Calculated properties

| Compound | Symmetry | Theory | E_f [eV atom⁻¹] |
|---|---|---|---|
| TiNi₄As₂ | P4₂/mnm | DFT-r2SCAN | -0.43 |
| Ba₃La₄O₉ | R3 | DFT-r2SCAN | -3.29 |